DFT results

Task: estimate the r2SCAN meta-GGA result for Sr<sub>4</sub>Tl<sub>2</sub>N (space group I4<sub>1</sub>/amd).
Answer: absorption of a small sphere in water (400 to 700 nm) 22 μm²/μm³ and absorption of a small sphere in water (700 to 1350 nm) 5.4 μm²/μm³

Task: estimate the r2SCAN meta-GGA result for Sr<sub>2</sub>Sc<sub>4</sub>As<sub>3</sub>O<sub>2</sub> (space group I4/mmm).
Answer: absorption of a small sphere in water (400 to 700 nm) 9.2 μm²/μm³ and absorption of a small sphere in water (700 to 1350 nm) 13 μm²/μm³

Q: What does r2SCAN meta-GGA give for ordered Ba<sub>0.25</sub>Ca<sub>0.75</sub>Zn (space group P4/mmm)?
A: The absorption of a small sphere in water (400 to 700 nm) is 34 μm²/μm³ and the absorption of a small sphere in water (700 to 1350 nm) is 7.0 μm²/μm³.

Q: What does r²SCAN+rVV10 give for Ca<sub>2</sub>LaN (space group P4/nmm)?
A: The absorption of a small sphere in water (400 to 700 nm) is 45 μm²/μm³ and the absorption of a small sphere in water (700 to 1350 nm) is 11 μm²/μm³.

Task: estimate the r2SCAN meta-GGA result for HfVRh6 (space group P4/mmm).
Answer: absorption of a small sphere in water (400 to 700 nm) 9.3 μm²/μm³ and absorption of a small sphere in water (700 to 1350 nm) 2.2 μm²/μm³

Task: estimate the r2SCAN meta-GGA result for tetragonal TiV₂AuN (space group P4/mmm).
Answer: absorption of a small sphere in water (400 to 700 nm) 13 μm²/μm³ and absorption of a small sphere in water (700 to 1350 nm) 3.8 μm²/μm³

Q: What does r2SCAN meta-GGA give for Sr3In7Ga2 (space group Cmmm)?
A: The absorption of a small sphere in water (400 to 700 nm) is 15 μm²/μm³ and the absorption of a small sphere in water (700 to 1350 nm) is 5.2 μm²/μm³.

Q: What does r2SCAN meta-GGA give for Mg<sub>5</sub>Pd<sub>3</sub> (space group I4/mcm)?
A: The absorption of a small sphere in water (400 to 700 nm) is 27 μm²/μm³ and the absorption of a small sphere in water (700 to 1350 nm) is 2.1 μm²/μm³.

Q: What does r2SCAN meta-GGA give for ordered MnGa<sub>0.5</sub>Al<sub>0.5</sub> (space group Pmmm)?
A: The absorption of a small sphere in water (400 to 700 nm) is 14 μm²/μm³ and the absorption of a small sphere in water (700 to 1350 nm) is 5.1 μm²/μm³.

Q: What does r2SCAN meta-GGA give for Pd<sub>4</sub>CuAu<sub>3</sub> (space group I4/mmm)?
A: The absorption of a small sphere in water (400 to 700 nm) is 20 μm²/μm³ and the absorption of a small sphere in water (700 to 1350 nm) is 4.9 μm²/μm³.

Q: What does r2SCAN meta-GGA give for ZrIrAs (space group Imm2)?
A: The absorption of a small sphere in water (400 to 700 nm) is 10 μm²/μm³ and the absorption of a small sphere in water (700 to 1350 nm) is 5.2 μm²/μm³.

Q: What does r2SCAN meta-GGA give for La5NiAu2 (space group Pbam)?
A: The absorption of a small sphere in water (400 to 700 nm) is 23 μm²/μm³ and the absorption of a small sphere in water (700 to 1350 nm) is 4.8 μm²/μm³.

Q: What does r2SCAN meta-GGA give for Hf5In2Al (space group I4/mmm)?
A: The absorption of a small sphere in water (400 to 700 nm) is 14 μm²/μm³ and the absorption of a small sphere in water (700 to 1350 nm) is 5.6 μm²/μm³.

Task: estimate the r2SCAN meta-GGA result for PtAgAu (space group C2/m).
Answer: absorption of a small sphere in water (400 to 700 nm) 17 μm²/μm³ and absorption of a small sphere in water (700 to 1350 nm) 5.2 μm²/μm³

Task: estimate the r2SCAN meta-GGA result for Co2ZnAl (space group Fm-3m).
Answer: absorption of a small sphere in water (400 to 700 nm) 22 μm²/μm³ and absorption of a small sphere in water (700 to 1350 nm) 5.8 μm²/μm³

Task: estimate the r2SCAN meta-GGA result for Cu2NiSn (space group P4/mmm).
Answer: absorption of a small sphere in water (400 to 700 nm) 21 μm²/μm³ and absorption of a small sphere in water (700 to 1350 nm) 6.3 μm²/μm³

Q: What does r2SCAN meta-GGA give for Ni<sub>8</sub>GaAs<sub>2</sub> (space group C2/m)?
A: The absorption of a small sphere in water (400 to 700 nm) is 20 μm²/μm³ and the absorption of a small sphere in water (700 to 1350 nm) is 4.7 μm²/μm³.

Q: What does r2SCAN meta-GGA give for TaMo<sub>3</sub>Ga<sub>2</sub>C<sub>2</sub> (space group P3m1)?
A: The absorption of a small sphere in water (400 to 700 nm) is 13 μm²/μm³ and the absorption of a small sphere in water (700 to 1350 nm) is 4.7 μm²/μm³.

Q: What does r2SCAN meta-GGA give for Hf<sub>3</sub>Rh<sub>4</sub>Ge<sub>2</sub>Si<sub>2</sub> (space group Immm)?
A: The absorption of a small sphere in water (400 to 700 nm) is 12 μm²/μm³ and the absorption of a small sphere in water (700 to 1350 nm) is 4.9 μm²/μm³.

Task: estimate the r2SCAN meta-GGA result for Sc6CoAs2 (space group P-62m).
Answer: absorption of a small sphere in water (400 to 700 nm) 17 μm²/μm³ and absorption of a small sphere in water (700 to 1350 nm) 5.6 μm²/μm³

Q: What does r2SCAN meta-GGA give for HfCo<sub>4</sub>In (space group F-43m)?
A: The absorption of a small sphere in water (400 to 700 nm) is 13 μm²/μm³ and the absorption of a small sphere in water (700 to 1350 nm) is 3.5 μm²/μm³.

Task: estimate the r2SCAN meta-GGA result for Ca<sub>5</sub>Al<sub>9</sub> (space group R-3m).
Answer: absorption of a small sphere in water (400 to 700 nm) 14 μm²/μm³ and absorption of a small sphere in water (700 to 1350 nm) 5.6 μm²/μm³

Q: What does r2SCAN meta-GGA give for Ta<sub>5</sub>Nb<sub>2</sub>W (space group Pbam)?
A: The absorption of a small sphere in water (400 to 700 nm) is 13 μm²/μm³ and the absorption of a small sphere in water (700 to 1350 nm) is 3.6 μm²/μm³.

Q: What does r2SCAN meta-GGA give for Hf<sub>2</sub>Zn<sub>3</sub>In (space group Fmmm)?
A: The absorption of a small sphere in water (400 to 700 nm) is 14 μm²/μm³ and the absorption of a small sphere in water (700 to 1350 nm) is 5.2 μm²/μm³.